Simulation summary

substrate-free HfO2 film 6 cation layers thick, cut parallel to the (001) plane of the monoclinic P21/c crystal, 2 HF(ads) per side per cell, cell area 26 Å²; r2SCAN+rVV10 (remark: not checked against measurements; sensitive to the arrangement of H; the k-mesh can miss a band edge); electron affinity (from the bulk band edge, face with the higher vacuum level) 3.37 eV; electron affinity (from the bulk band edge, face with the lower vacuum level) 2.79 eV
free-standing (001) slab of antipolar orthorhombic (Pbca) Hf0.5Zr0.5O2 with 8 cation layers, 10.0 x 5.2 x 5.1 Å reference cell for hkl, interleaved Hf and Zr planes, uncovered surfaces; one-shot HSE06 on r2SCAN+rVV10 orbitals and geometries (remark: not checked against measurements; the k-mesh can miss a band edge); electron affinity (from the bulk band edge, mean of both faces) 2.30 eV
a free-standing (011) film of 8 cation layers cut from polar orthorhombic (Pca21) ZrO2, polar axis c, at -3% biaxial strain, with 1 × (OH⁻ added on the positive face and H⁺ added on the negative face) per 36 Å² cell; r2SCAN+rVV10 (remark: not checked against measurements; it may have no barrier to the lower form; sensitive to the arrangement of H; only metastable; the k-mesh can miss a band edge); electron affinity (from the bulk band edge, polarization's positive face) 2.81 eV; electron affinity (from the bulk band edge, polarization's negative face) 1.78 eV